Computed values

r2SCAN meta-GGA gives Na3Sc(BO3)2 (space group P-3) (remark: without LO-TO splitting) a top zone-centre optical mode of 1233 cm-1.
r²SCAN+rVV10 predicts that LaSiH (space group Cmcm) has a plasma frequency along the direction where it is highest of 3.01 eV and a plasma frequency anisotropy ωp,max/ωp,mid of 1.2.
optB86b-vdW gives scheelite-type calcium selenate a density of 4.07 g/cm3. Experiment gives it a density of 3.93 g/cm³ (tetragonal).
r²SCAN+rVV10 gives La4AsO4I (space group P4/mmm) (temperature: 300) a proportion of heat-carrying phonon scattering due to four-phonon interactions in an r2SCAN BTE calculation at 300 K of 13 % and a mean free path above which phonons carry half of the heat at 300 K (Boltzmann transport, r²SCAN) of 12.6 nm.